[r²SCAN] NbNi₂Sn, (110) surface slab, around 11 angstroms thick, outermost tin swapped out for lead: DOS within ~0.2 eV of EF = 0.495 states/eV per atom
[BLYP] hcp Al (P63/mmc), (10-11) surface, 15.3 Å film: DOS within ~0.2 eV of EF = 0.402 states/eV per atom
[WC] ScAuZnAl, (110) surface slab, around 9 angstroms thick, outermost zinc swapped out for lithium: DOS within ~0.2 eV of EF = 0.589 states/eV per atom
[DFT-LDA] SrNiGa₃ (I4mm, no. 107): DOS within ~0.2 eV of EF = 0.512 states/eV per atom
[r²SCAN] LaRu₂P₂(101) slab (I4/mmm, no. 139), slab thickness = 11.3 Å: DOS within ~0.2 eV of EF = 0.679 states/eV per atom
[GGA-PBEsol] V₃Mo(010) slab (Cmcm, no. 63), slab thickness = 8.4 Å: DOS within ~0.2 eV of EF = 1.280 states/eV per atom
[r²SCAN] V₄AuC₂S (P6̄m2, no. 187): DOS within ~0.2 eV of EF = 0.670 states/eV per atom
[DFT-LDA] Mg3Ir2RhGa3 (P-62m) (remark: doubtful): DOS within ~0.2 eV of EF = 0.377 states/eV per atom
[GGA-PBEsol] V2Al3, (100) film, about 9 Å thick ({310} on the underlying cubic axes), with Sn for the outermost Al: DOS within ~0.2 eV of EF = 0.854 states/eV per atom, spin polarisation near the Fermi level = 8.01 %, largest atomic spin magnetic moment = 0.623 μB
[r²SCAN] LaY₄Au₅, (110) surface slab, around 10 angstroms thick, outermost gold swapped out for nickel (remark: doubtful): DOS within ~0.2 eV of EF = 0.629 states/eV per atom
[optB88-vdW] SrMgCu₂Ga₂(112̄0) slab (P3̄m1, no. 164), slab thickness = 6.4 Å: DOS within ~0.2 eV of EF = 0.545 states/eV per atom
[GGA-PBEsol] Ni3Si4 (C2/m), (001) surface, 17.9 Å film: DOS within ~0.2 eV of EF = 0.312 states/eV per atom
[HSE12s] BaMgAg(100) slab (P4/nmm, no. 129), slab thickness = 4.7 Å: DOS within ~0.2 eV of EF = 0.727 states/eV per atom
[r²SCAN] RuNiCu₂(112̄0) slab (R3m, no. 160), slab thickness = 6.4 Å (remark: doubtful: the cells may be in different spin or electronic states, so their differences needn't come from the stated change): DOS within ~0.2 eV of EF = 0.769 states/eV per atom
[rVV10] NbGeTe4 (Cmc21), sheet, 1 layer: DOS within ~0.2 eV of EF = 0.490 states/eV per atom
[GGA-PBEsol] RuIr₂Co₂, (0001) surface slab, about 10 Å thick, orientation given in the ordered crystal's axes, with rhodium in place of the outermost iridium (remark: doubtful): DOS within ~0.2 eV of EF = 1.473 states/eV per atom
[r2SCAN+D3(BJ)-ATM] Ta₂Pd (P4/nmm, no. 129): DOS within ~0.2 eV of EF = 0.778 states/eV per atom
[r²SCAN] Pd₆Ge₂Sb (P6̄2m, no. 189): DOS within ~0.2 eV of EF = 0.148 states/eV per atom
[HSE] MgLa₂(100) slab (Cmcm, no. 63), slab thickness = 3.8 Å (remark: doubtful): DOS within ~0.2 eV of EF = 1.011 states/eV per atom
[r²SCAN] HfZr2TiN4 (P4mm): DOS within ~0.2 eV of EF = 0.362 states/eV per atom
[GGA-PBEsol] LaTiGe(100) slab (P4/nmm, no. 129), slab thickness = 10.3 Å: DOS within ~0.2 eV of EF = 1.115 states/eV per atom, spin polarisation near the Fermi level = -7.48 %, largest atomic spin magnetic moment = 0.444 μB
[HISS] La₆GaSb₂, (101̄0) surface slab, about 15 Å thick, orientation given in the ordered crystal's axes, with lutetium in place of the outermost lanthanum: DOS within ~0.2 eV of EF = 0.978 states/eV per atom
[r2SCAN+SOC] Sr₂PtZn(100) slab (P2₁/m, no. 11), slab thickness = 17.3 Å: DOS within ~0.2 eV of EF = 0.506 states/eV per atom
[HSE] Sc6SbSe5 (C2/m), (010) surface, 11.6 Å film: DOS within ~0.2 eV of EF = 0.380 states/eV per atom